Simulation summary

[r2SCAN-D4//ωB97X-D3(BJ)] Cl⁻ production by DEA to gas-phase SbOCl₂ with SbOCl as the neutral fragment (remark: not checked against measurements): thermochemical threshold energy at 0 K = -1.68 eV
[ωB97X-D3(BJ)] gas-phase protolysis MoO2Br2 + HN(CH3)2 → MoO2(N(CH3)2)Br + HBr: Mo-Br distance (reacting bond in the first reactant) = 2.38 Å, Mo-Br Mayer bond order (reacting bond in the first reactant) = 1.03, Hirshfeld charge on the Mo in the first reactant = 0.83 e, H-N distance (reacting bond in the second reactant) = 1.01 Å, H-N Mayer bond order (reacting bond in the second reactant) = 0.98